Formula  System  Theory  Remark  Electron-impact TICS at 70 eV [Å²]  Electron-impact TICS at 100 eV [Å²]  Electron-impact TICS at 200 eV [Å²]  Electron-impact TICS at 500 eV [Å²]  Electron-impact TICS at 1000 eV [Å²]
gaseous ZnMe(OiPr)  name: isopropoxo(methyl)zinc  binary-encounter-Bethe (BEB) theory on G0W0 levels//ωB97X-D3(BJ)  not checked against measurements  16.4  16.3  13.7  8.52  5.34
gaseous Nb(SiMe3)F4  name: tetrafluoro(trimethylsilyl)niobium  binary-encounter-Bethe (BEB) theory on Hartree-Fock orbitals with an ωB97M-V threshold  not checked against measurements  17.7  18.0  15.3  9.47  5.88
gaseous La(SMe)3  name: tris(methanethiolato)lanthanum  binary-encounter-Bethe (BEB) theory on G0W0 levels//ωB97X-D3(BJ)  not checked against measurements  28.6  26.7  20.1  11.3  6.71
gaseous Ni(EtCp)F  name: (ethylcyclopentadienyl)fluoronickel  binary-encounter-Bethe (BEB) theory on G0W0 levels//ωB97X-D3(BJ)  not checked against measurements  20.4  20.6  17.6  11.1  6.92